Computed values

With r²SCAN+rVV10, we obtain for tetragonal Sn$_{5}$SbTe$_{4}$ (space group I4/m) a formation energy from the elements of -0.21 eV/atom.